First-principles data

PBE0 run on Be₂HgSSe₂ [Cmc2₁, no. 36] finished: computed band gap = 3.5 eV
vdW-DF3-opt1 run on TaO [R-3m], at 8 GPa finished: computed band gap = 0.0 eV
HSEsol run on CuY₃N [Pm3̄m, no. 221] finished: computed band gap = 0.0 eV
r2SCAN run on SnSi6C [Pm], -2.25% biaxial strain in the (100) plane, other dimensions held finished: computed band gap = 0.0 eV
HSE06 run on BaHfBi2 [R-3m], -2% biaxial strain in the (0001) plane finished: computed band gap = 0.0 eV
RS-DDH run on BiSbTe2Br2 [Pm], on the lattice of BiSbTe2I2 finished: computed band gap = 1.7 eV
vdW-DF2 run on Ba₂Sn [I4/mmm, no. 139] finished: computed band gap = 0.0 eV
HSE06 run on GeSi₂ [P3m1, no. 156], ε_[0001] = +1.2%, uniaxial finished: computed band gap = 1.1 eV